When YSb in P6_3/mmc, #194 is calculated with r2SCAN, the magnetic moment per atom is 0.0 μB per atom.
When NaNbN2 in R-3m, #166 is calculated with r2SCAN+rVV10, the magnetic moment per atom is 0.0 μB per atom.
We ran r2SCAN, of the electrons alone, at long wavelengths on Ba3Hf2O7 in I4/mmm and found that its real part of the refractive index is 2.040 and its birefringence is 0.012.
We ran r2SCAN on ThPa3Co4Sn4 in I-42m, #121 and found that its magnetic moment per atom is 0.0 μB per atom.
We ran r2SCAN on La4Ge3 in I-43d, #220 and found that its V/N is 30 Å³ per atom.
We ran HSE06 on hexagonal LiZnSb in P6_3mc, #186 and found that its theoretical minimum direct energy gap is 1.07 eV.
We ran r2SCAN on CsNaTe in P4/nmm, #129 and found that its dn_avg/dP is 21.14 10⁻³ per GPa, its maximum stress-optic constant C is 18.45 per TPa, its maximum acousto-optic figure of merit M2 for longitudinal waves is 14.8 10⁻¹⁵ s³/kg and its Brillouin figure (n⁷p²/ρv)_max is 227.9 10⁻⁹ m² s/kg.
When Ge(NH2)2 in Cmc21 is calculated with r2SCAN, the magnetic moment per atom is 0.0 μB per atom.
We ran r2SCAN+rVV10 on CaZnSb2 in P4/nmm, #129 and found that its crystal density is 5.73 g/cc, its cohesive energy is 2.99 eV/atom and its electronic density of states at the Fermi level N(EF) is 0.134 per eV per atom.
When Bi3Ir2I3 in R32, #155 is calculated with rev-vdW-DF2, the enthalpy of formation is 0.0 eV/atom.
When Cd2PtTe2Br4 in P-3m1, #164 is calculated with HSE06, the theoretical VBM–CBM gap is 1.3 eV.
When Ca2Ge in Pnma, #62 is calculated with r2SCAN, the crystal density is 3.04 g/cc, the E_hull (compound itself excluded from the hull) is -74 meV per atom and the cohesive energy is 3.41 eV/atom.
We ran r2SCAN on CdCN2 in R-3m, #166 and found that its largest principal effective mass of holes is 1.176 m_e and its separation ΔE between the top valence band and the next lower band at the hole band edge is 2.63 eV.
We ran r2SCAN on CaGeTe2 in R-3m (no spin) and found that its enthalpy of formation is -0.9 eV/atom.
When NaAg2Pr3Br12 in P3 is calculated with r2SCAN+rVV10, the crystal density is 5.54 g/cc.
In the lab, MgH2 (P42/mnm) shows a density of 1.45 g/cm³ (tetragonal, 298 K) and a cohesive energy of 658.3 kJ/mol, or 2.274 eV per atom (enthalpy of atomisation at 298 K). We ran r2SCAN on alpha-MgH2 in P42/mnm and found that its crystal density is 1.45 g/cc, its E_hull (compound itself excluded from the hull) is -265 meV per atom and its cohesive energy is 2.39 eV/atom.
We ran r2SCAN+rVV10 on KLaHg2Se4 in P-3m1, #164 and found that its enthalpy of formation is -1.1 eV/atom.
When Zn2SeBr2 in P-4m2, #115 is calculated with HSE06+D3, the theoretical VBM–CBM gap is 3.3 eV.
We ran HSE06 on PtGaSe in P2_1/c, #14 and found that its enthalpy of formation is -0.7 eV/atom.
When Y2O2(O2) in C2/m, #12 is calculated with r2SCAN+rVV10, the crystal density is 5.26 g/cc, the E_hull (compound itself excluded from the hull) is -16 meV per atom and the cohesive energy is 6.64 eV/atom.
When YAuSi in P-6m2 is calculated with r2SCAN, the enthalpy of formation is -0.9 eV/atom.
We ran r2SCAN with spin-orbit coupling on AgHgTaSe4 in I-4, #82 and found that its r2SCAN VBM valley splitting is 0.000 meV.
When CaTh2As3 in Immm is calculated with r2SCAN, the enthalpy of formation is -1.6 eV/atom.
When LiCa3NbN4 in Pnna, #52 is calculated with the Wannier-Mott model (on r2SCAN's masses and permittivity), the exciton binding energy Eb (Wannier–Mott model) is 0.312 eV and the a_exc (Wannier-Mott) is 4.2 Å.